First-principles data

Ti(CH3C(CH3)O) adsorbed on Si-terminated C54-TiSi2(111) | optB88-vdW//rev-vdW-DF2 (remark: the same calculation in rev-vdW-DF2 missed its lab check) | formation energy (against Ti(s), CH4(g), H2O(g) and H2(g)): 0.55 eV
SiHCl₂ adsorbate on Mo(321) | optB88-vdW//rev-vdW-DF2 (remark: the same calculation in rev-vdW-DF2 missed its lab check) | formation energy (against HCl(g), SiH4(g) and H2(g)): -4.35 eV
Co(tmeda)Cl adsorbed on Al/Co-terminated CoAl(110), tmeda: tetramethylethylenediamine | RPBE//rev-vdW-DF2 (remark: the same calculation in rev-vdW-DF2 missed its lab check; some starts fell apart, so it may be short-lived) | formation energy (against Co(s), CH4(g), NH3(g), HCl(g) and H2(g)): 6.69 eV
SiIOH(ads) on Mo₅Si₃(110) with Si termination | optB88-vdW//rev-vdW-DF2 (remark: the same calculation in rev-vdW-DF2 missed its lab check) | formation energy (against H2O(g), SiH4(g), HI(g) and H2(g)): -2.75 eV
fluorine incorporated in place of oxygen in the amorphous InGaZnO₄ network, on O site, pre-defect bond distances to Ga/Zn/Zn = 1.83/1.93/1.96 Å, E_C − E_F = 0, w.r.t. ½F₂ and ½O₂ | r²SCAN (remark: a learned potential made the glass; not checked against measurements; one site in one model; the ion has left its site, so it's more like an interstitial near a neutral vacancy) | formation energy (charge -1): 0.74 eV
CH3CH2CH2CH adsorbed on N/Ti-terminated TiN(100) | RPBE//rev-vdW-DF2 (remark: the same calculation in rev-vdW-DF2 missed its lab check) | formation energy (against CH4(g) and H2(g)): 4.88 eV
Ti(CH3C(CH2)CH3)Cl3 adsorbed on Al-terminated γ-TiAl(110) | r²SCAN+rVV10//rev-vdW-DF2 (remark: the same calculation in rev-vdW-DF2 missed its lab check; some starts fell apart, so it may be short-lived; the slab's lower magnetic state isn't used) | formation energy (against Ti(s), CH4(g), HCl(g) and H2(g)): -2.67 eV
Cl_O defect in a-In-Zn-O (In/Zn = 1/3), site average, E_F at the conduction-band edge, referenced to ½Cl₂ and ½O₂ | DD-PBE0 (remark: a learned potential made the glass; not checked against measurements; some sites trap no further electrons) | formation energy (charge +1): 1.73 eV
near-interface V_O, SiO₂ on Si-strained Si₀.₇₅Ge₀.₂₅(110), a-SiO₂, distance to interface 2: 0.6 Å, site coordination: 2 Si, E_F = E_VBM(Si₀.₇₅Ge₀.₂₅), reference: O₂ molecule | HISS (remark: one site in one model; not converged with the cell's size; not checked against measurements) | formation energy (charge +2): 7.73 eV
O_i near the a-HfO₂/a-InGaZn₄O₇ interface, 4.3 Å into the amorphous HfO2 from interface 1, bonded to 2 Hf + 1 O at charge +2, bonded to 3 Hf at charge -2, Fermi level at the VBM of amorphous InGaZn4O7, against O2 molecules | HSE06 (remark: one site in one model; not converged with the cell's size; not checked against measurements) | formation energy (charge +2): -1.76 eV | formation energy (charge +1): -1.01 eV | formation energy (charge -1): 2.74 eV | formation energy (charge -2): 4.23 eV
water interstitial (H2O or 2 OH) in amorphous In-Ga-Zn oxide of atomic ratio In:Ga:Zn = 3:1:1, at a site beside a void where it rests at charge 0 as two hydroxyls, with O bonded to Zn at 2.05 Å, In at 2.10 Å, In at 2.53 Å, and O bonded to In at 2.19 Å, In at 2.22 Å, In at 2.33 Å, Fermi level at the conduction band minimum, against water vapour | r²SCAN (remark: a learned potential made the glass; not checked against measurements, and a related check on crystals missed; without dispersion; one site in one model) | formation energy (charge 0): -0.99 eV
SiHI2 adsorbed on Si-terminated CoSi2(111) precovered with 4.0 (Cp) per nm², 1.49 nm² cell | RPBE//rev-vdW-DF2 (remark: the same calculation in rev-vdW-DF2 missed its lab check on clean surfaces; the layer rearranges into a higher form than its reference, and a lower one may exist) | formation energy (against HI(g), SiH4(g) and H2(g)): 0.82 eV
Al(C2H5)Cl adsorbed on Al/Rh-terminated RhAl(110) | r²SCAN+rVV10//rev-vdW-DF2 (remark: the same calculation in rev-vdW-DF2 missed its lab check) | formation energy (against Al(s), CH4(g), HCl(g) and H2(g)): -1.47 eV
CH₂C(C)CH₂ on Si-terminated tetragonal MoSi₂(112) | RPBE//rev-vdW-DF2 (remark: the same calculation in rev-vdW-DF2 missed its lab check) | formation energy (against CH4(g) and H2(g)): 4.98 eV
CCHCHCO adsorbate on Ru(0001) | rev-vdW-DF2 (remark: this method missed its lab check) | formation energy (against CH4(g), H2O(g) and H2(g)): 3.58 eV
atomic rhodium on the Rh(111) surface precovered with nitrogen at 6.0 atoms/nm², in-plane cell area 1.01 nm² | optB88-vdW//rev-vdW-DF2 (remark: the same calculation in rev-vdW-DF2 missed its lab check on clean surfaces; the layer has a lower arrangement that the search missed) | formation energy (against Rh(s)): 1.02 eV | change in adsorption energy from the clean surface (positive if weaker): -0.45 eV
interstitial H near the interface of nitrided SiO2 on 4H-SiC(11-20), 1.5 Å into the amorphous SiO2 from interface 2, bonded to 1 N at charge +1, bonded to 1 Si at charge -1, Fermi level at the VBM of 4H-SiC, against H2 molecules | r²SCAN (remark: one site in one model; not checked against measurements) | formation energy (charge -1): 3.19 eV
CH on the Ni/Si-terminated NiSi(111) surface at an initial Si adatom coverage of 7.8 nm⁻², in-plane cell area 1.16 nm² | r²SCAN+rVV10//rev-vdW-DF2 (remark: the same calculation in rev-vdW-DF2 missed its lab check on clean surfaces; the surface itself rearranges) | formation energy (against CH4(g) and H2(g)): 0.83 eV | change in adsorption energy from the clean surface (positive if weaker): -0.12 eV
SiH3SiHSiH3 adsorbed on Si-terminated Mo3Si(110) | rev-vdW-DF2 (remark: this method missed its lab check; an adsorbate has partly split) | formation energy (against SiH4(g) and H2(g)): -2.10 eV
[CH3][N]1[Si]2[N]([CH3])[C]12[CH3] adsorbed on Co(0001) | r²SCAN+rVV10//rev-vdW-DF2 (remark: the same calculation in rev-vdW-DF2 missed its lab check) | formation energy (against CH4(g), NH3(g), SiH4(g) and H2(g)): 2.92 eV
one added water molecule (whole or as two hydroxyls) in amorphous In-Zn oxide (In:Zn = 1:2), at a site beside a void where it rests at charge 0 as two hydroxyls, with O bonded to Zn at 1.99 Å, In at 2.18 Å, In at 2.36 Å, and O bonded to In at 2.20 Å, In at 2.21 Å, Zn at 2.46 Å, Fermi level at the conduction band minimum, against water vapour | DD-PBE0 (remark: a learned potential made the glass; not checked against measurements, and a related check on crystals missed; without dispersion; one site in one model) | formation energy (charge 0): -1.19 eV
interstitial O in amorphous In2O3, at a site where it rests at charge 0 as a peroxide ion, with O bonded to In at 2.13 Å, In at 2.21 Å, and O bonded to In at 2.18 Å, In at 2.28 Å, Fermi level at the conduction band minimum, against ½O2 | HSE06 (remark: a learned potential made the glass; not checked against measurements, and a related check on crystals missed; one site in one model) | formation energy (charge 0): 0.65 eV | formation energy (charge -2): 0.03 eV
hfac adsorbed on Ir(111), hfac: hexafluoroacetylacetonate | optB88-vdW//rev-vdW-DF2 (remark: the same calculation in rev-vdW-DF2 missed its lab check) | formation energy (against H2O(g), CH4(g), HF(g) and H2(g)): 8.30 eV
CH₂NC on Si-terminated RhSi(011) (MnP prototype, axes b < a < c) | optB88-vdW//rev-vdW-DF2 (remark: the same calculation in rev-vdW-DF2 missed its lab check) | formation energy (against CH4(g), NH3(g) and H2(g)): 3.14 eV